Task: estimate the MACE-MPA-0 (machine-learned potential) result for Ti2SSe3 (P2_1/m) (remark: doubtful: it includes the strain energy of another functional's geometry).
Answer: formation energy -1.0 eV atom⁻¹

Task: estimate the EV93 result for PbZrO3 (lead zirconium oxide) (Amm2) ([100], [010] shear strain component = +3%).
Answer: theoretical min. direct gap 3.328 eV

Q: What does LDA give for InAu8 (I4/mmm) (in the Pd8In lattice) (remark: doubtful)?
A: The density of states within about 0.2 eV of the Fermi energy is 0.302 states/eV per atom.

Q: What does GLLB-SC give for AlAg2NaF6 (Fm-3m) (P = 1.5 GPa)?
A: The theoretical electronic band gap is 5.3 eV.

Q: What does optB88-vdW give for filled β-cristobalite-type TaCsN2 (Fd-3m)?
A: The K0 is 110 GPa.

Q: What does r2SCAN give for VSrSbO6 (P1)?
A: The lattice parameter along the a axis is 3.840 Å, the unit cell dimension b is 5.154 Å, the unit-cell parameter c is 7.294 Å, the crystallographic density Dx is 4.725 g/cc and the nearest-neighbor distance averaged over all atoms is 1.908 Å.

Task: estimate the PBEsol result for Cs4Au2PBi (Amm2).
Answer: polycrystalline shear modulus in the Voigt-Reuss-Hill approximation 4.94 GPa, Young's modulus (Voigt–Reuss–Hill average) 13.43 GPa, Poisson's ratio νH in the Hill approximation 0.359, polycrystalline longitudinal sound velocity 1.883 km s⁻¹ and speed of sound (shear waves, polycrystal) 0.883 km s⁻¹

Q: What does r2SCAN give for K2NiF4-type Ca2GeO4 (I4/mmm) (+0.75% biaxial strain in the (001) plane)?
A: The theoretical electronic band gap is 3.8 eV.